Crystal & Case & Functional & Remark & ΔE_seg of the lowest-energy segregation site vs. the most stable bulk Mo site (negative = favourable) [eV] \\
\hline
Al at the grain boundary of a Σ13 (510)[001] symmetric tilt bicrystal of bcc Mo & areal solute density 1.32 atoms/nm² & PBEsol & the same calculation in r2SCAN missed its lab check & -0.25 \\